First-principles data

revTPSS run on chromium diphosphide (C2/m, No. 12) finished: mean atomic volume = 12 Å³/atom
r2SCAN run on Ca2CdS3 (Fdd2, No. 43) finished: bulk modulus K = 47 GPa
HSEsol run on Ag16InGa8Al7Se32 (I-4, No. 82) finished: formation energy per atom = -0.6 eV/atom
r2SCAN run on Hf3SnN(1 3 1) (Cmcm, No. 63) finished: surface energy = 1.7 J m⁻²
r2SCAN run on iron mononitride (F-43m, No. 216) finished: formation energy per atom = -0.1 eV/atom
r2SCAN run on Ga3O3(AsO4) (R3m, No. 160), V_O^0 defect, O-rich limit finished: E_form = 2.3 eV
r²SCAN+rVV10 run on tetradymite-type Sb2Te2Se (R-3m), (0001) surface finished: IP = 5.0 eV
r²SCAN+rVV10 run on Sr3GaGe3 (Imm2, No. 44) finished: density = 4.87 g/cm3, E_hull (compound itself excluded from the hull) = 21 meV/atom, cohesion energy = 3.69 eV/atom, electronic DOS g(EF) = 0.38 per eV per atom
r²SCAN+rVV10 run on Zr5CuSn3 (P6_3/mcm, No. 193) finished: bulk modulus K = 121 GPa
r²SCAN+U run on NaV2O4 (C2/c, No. 15) finished: shear modulus = 40 GPa, Young's modulus E = 102 GPa
r²SCAN+U run on AgCrF4 (P2_1/c, No. 14) finished: density = 5.08 g/cm3, E_hull (compound itself excluded from the hull) = 13 meV/atom
r2SCAN run on CaZn2Ga(1 0 2) (Pnma, No. 62) finished: surface energy = 1.0 J m⁻²
r2SCAN run on AgCd2GaS4 (Pmn21) finished: lowest direct bandgap of the r²SCAN bands used as model input = 1.59 eV [experiment: optical gap 2.15 eV (orthorhombic, 300 K)]
r²SCANh run on Ba7MnTa16O48 (P-31m, No. 162) finished: theoretical Eg = 5.2 eV
HSE06 run on CaGd7Ni8O16 (P-1, No. 2) finished: density = 6.03 g/cm3, E_hull (compound itself excluded from the hull) = 131 meV/atom
r²SCAN+rVV10 run on K7Al2Sb5(0 1 0) (P2_1/m, No. 11) finished: surface energy = 0.4 J m⁻²
r2SCAN run on BaPdGe2 (Cmcm, No. 63) finished: theoretical Eg = 0.0 eV
r²SCAN+U run on BaCo2(PO4)2 (P-3) finished: bulk modulus K = 78 GPa
r2SCAN run on SrNb4O6 (P4/mmm, No. 123), N_i defect finished: binding energy of a single interstitial N atom = 0.91 eV, relaxation volume of one N interstitial = 4.9 Å^3, total magnetic moment of the cell with one extra N atom relative to the pristine cell = 0.61 Bohr magnetons
HSE06 run on Zn4CoFe4Rh3O16 (C2/m, No. 12) finished: maximum on-site magnetic moment = 4.05 Bohr magnetons, volume magnetization μ0M = 0.00 T, min(E_non-FM) − EFM = -5 meV per magnetic atom
HSE06 run on rocksalt-derived Mg2NbN3 (C2/m, No. 12) finished: theoretical Eg = 1.8 eV
r2SCAN run on Zr3GeN2(10-12) (P6_3/mmc, No. 194) finished: vacuum work function = 3.5 eV
r2SCAN run on Pb2BrCl3 (C2/m) finished: ion-clamped dielectric constant (r²SCAN) = 3.95
r²SCAN+rVV10 run on Hf4C3N(01-18) (R-3m, No. 166) finished: surface energy = 2.1 J m⁻²